Simulation summary

Calculations on Be-alloyed rock-salt MgO containing 6 Be in place of Mg per 16 formula units (lowest arrangement found, stress-free) with r2SCAN+rVV10 (remark: not checked against measurements; the rock-salt cell is probably only metastable; the rock-salt cell is far from its ideal form) yield a formation energy from 0.625 MgO (rock salt) + 0.375 BeO (wurtzite) of 337.6 meV per formula unit.